{"compound": "tetragonal Ga2Zn3GeSe4S4", "space_group": "#81", "method": "r2SCAN+rVV10", "bulk modulus [GPa]": 52}
{"compound": "cubic Zn3Ti3C", "space_group": "#227", "method": "DFT-r2SCAN", "bulk modulus [GPa]": 141}
{"compound": "triclinic Hf12N13", "space_group": "#2", "method": "DFT-r2SCAN", "bulk modulus [GPa]": 262}
{"compound": "trigonal Pd2NiSi6", "space_group": "#164", "method": "DFT-r2SCAN", "bulk modulus [GPa]": 145}